Calculated properties

At the r2SCAN+D4 level, P8O17 (P1, No. 1) shows a ΔHf of -2.0 eV/atom.
According to r2SCANh, CuAl2PN4 (I-42m, No. 121) has a computed Eg^dir of 3.84 eV and a D_calc of 4.29 g/cm^3.